Computed values

Calculations on Be6S5O in P31m, No. 157 ((0001) in-plane biaxial strain of +0.8%) with DD-r²SCANH yield a calculated bandgap energy of 5.2 eV.